First-principles data

formula, space group, system, functional, remark, result
monoclinic zirconium oxide, P21/c, "N–Ti defect pair (N_O–Ti_Zr), charge +2, at a 3-fold site of O, C1 symmetry, local vibrational mode: the only one, mainly a stretch of O-N", r²SCAN, "its lab check passed, but had no case like this", isotopic shift in harmonic frequency on replacing the defect's ¹⁴N with ¹⁵N -18.1 cm^-1; harmonic isotopic shift on replacing ¹⁶O with ¹⁸O at a site 1.37 Å from the defect's N -25.4 cm^-1
an adatom of Ti on free-standing monolayer TiS3, -, -, HSE, depends on the cell's size; the same atoms are lower as another defect; not checked against measurements, ΔH_f for q = 0 with hcp Ti as the reservoir -0.51 eV; E^f(q = 0) at the Ti-rich limit -0.51 eV; E^f(q = 0) at the S-rich limit 3.97 eV
antipolar orthorhombic (Pbca) Hf0.5Zr0.5O2 with Al on 3.12% of the cation sites and P on 3.12% of the cation sites, -, "stress-free, one quasi-random Hf15Zr15AlPO64 cell", HSE06 on r2SCAN+rVV10 geometries, not checked against measurements, computed VBM–CBM gap (counting any defect levels) 5.45 eV
"acetic acid adsorbed on AlN(10-10), with one F on each top Al and one H on each top N", -, "molecular adsorbate, areal density 1.08 nm⁻²", HSE06-D3//r2SCAN+rVV10, not checked against measurements, "electronic adsorption energy ΔE_ads, exothermic negative -0.88 eV"
amorphous InZnO_x (In/Zn = 5/1), -, "O atom (bonded to 4 In; 3.87 Å from the defect) at interstitial H (charge +1; as a hydroxyl; nearest metals In at 2.7 Å, Zn at 2.7 Å, In at 2.8 Å, In at 2.9 Å and In at 3.2 Å)", LAK on r2SCAN geometries, such values missed their lab check; a learned potential made the glass; includes a lasting rearrangement of the glass, NQCC C_Q for ¹⁷O 1.84 MHz
Ru(0001) with one fcc-bound H atom per top-layer Ru atom, -, "C atom (bonded to N and 3 C; one of 2 alike) of intact adsorbed SiH2(NHtBu)2, surface concentration Γ = 0.63 nm⁻²", RPBE ΔSCF on r2SCAN+rVV10 geometries, "its lab check passed, but had no case like this; at best metastable, as a reacted form is lower; a charge-transfer final state, so the main line may lie higher", BE(C 1s) relative to the Fermi edge with single-line experimental calibration 286.02 eV
Ta5N6, P63/mcm, "Zr on Ta's site, the lowest of the inequivalent sites", r²SCAN, not checked against measurements; the ideal crystal is unstable in this method, "defect formation energy of dissolved Zr, chemical potentials fixed by bulk Zr and bulk Ta -1.78 eV"
glassy Ga2O3, -, "O atom (bonded to 3 Ga; to 4 Ga without the defect; 3.97 Å from the defect) at interstitial H (charge +1; as a hydroxyl; nearest metals Ga at 2.4 Å, Ga at 2.5 Å, Ga at 2.7 Å, Ga at 3.0 Å and Ga at 3.5 Å)", LAK on r2SCAN geometries, such values missed their lab check; a learned potential made the glass; includes a lasting rearrangement of the glass, NQCC C_Q for ¹⁷O 5.04 MHz
MgZnO2 (Pmc21) with In on 6.25% of the Zn sites (1.3×10²¹ cm⁻³), -, "ordered alloy, periodic array of neutral dopants, at the undoped r2SCAN lattice, no spin-orbit coupling", r²SCAN, not checked against measurements, Fermi level position above the CBM 1.003 eV
bare GaAs (110) substrate, -, "F atom (bonded to 2 Ga of the surface) of reacted SF6 (split into F3S (with no bond to the surface) and 3 × F (on Ga)), surface concentration Γ = 0.74 nm⁻²", PBEsol ΔSCF on r2SCAN+rVV10 geometries, "its lab check passed, but had no case like this; other products may be lower", "F 1s BE (vs. E_vac of the adsorbate-free surface, one-point calibration to experiment) 689.47 eV"
surface-bound N atom on Al-terminated Ni2Al3(10-11), -, -, RPBE//rev-vdW-DF2, the same calculation in rev-vdW-DF2 missed its lab check, energy of formation from NH3(g) and H2(g) -0.86 eV
tungsten disulphide (WS2), -, "struck S lattice atom, 2H stacking, CN = 3 (W), 150-atom cell, 0 K, cell parameters from r2SCAN+rVV10, launched in the [-1 0.04 0.96 0.42] direction, 4° off the nearest bond, miss distance 0.2 Å from the W atom 2.4 Å in front, one MD trajectory, 17.2 eV PKA", HSE06 on r2SCAN geometries, not checked against measurements, max. PE over trajectory frames (perfect lattice taken as zero) 14.98 eV